Computed values

- C49-TiSi2(131)/Si(111):Te_Si, interface site, 1.3 x 10^14 cm^-2: DFT-HSE06 (remark: the reference site may not be converged; an idealized interface; the same calculation in r2SCAN failed its lab check) solute segregation energy ΔE_seg referenced to a bulk-like site in Si -2.29 eV, segregation energy E_seg referenced to C49-TiSi2 bulk (negative = favors interface) -2.35 eV, transfer energy of the impurity from bulk Si to bulk C49-TiSi2 0.06 eV
- Ge- or Si-site Al at the SiO2-on-Si0.75Ge0.25(001) interface, 1.66 x 10^14 cm^-2: DFT-r2SCAN (remark: an idealized interface; this method failed its lab check) bulk-to-interface segregation energy ΔE_seg (Si0.75Ge0.25 bulk reference) -0.92 eV
- Ge_In substitutional defect at the interface between TiN(001) and InP(001), 1.43 x 10^14 cm^-2: DFT-HSE06 (remark: a nearly equal site gives another shift; an idealized interface; the same calculation in r2SCAN failed its lab check on Si and Ge) bulk-to-interface segregation energy ΔE_seg (InP bulk reference) -0.47 eV
- MoSi2(110)/Si(001) interface with Y substituted for Mo, 1.12 x 10^14 cm^-2: DFT-HSE06 (remark: another sort of site lies lower; an idealized interface; the same calculation in r2SCAN failed its lab check) bulk-to-interface segregation energy ΔE_seg (MoSi2 bulk reference) -2.77 eV, electron barrier change due to interface doping, ΦBn(doped) − ΦBn(clean) -0.21 eV